Calculated properties

compound	case	functional	Δz of F from the topmost clean-surface atoms (positive outward) [angstrom]	shortest d(F–Ru) [angstrom]	nearest-neighbor F–F distance between this atom and the rest of the layer [angstrom]	Bader charge on F [e]
atomic F on the Ru(0001) surface	the most weakly bound atom of an adsorbed layer of 10.5 F atoms/nm² (6 per cell), with the others left on the surface, most stable site	rev-vdW-DF2	1.53	2.20	2.88	-0.59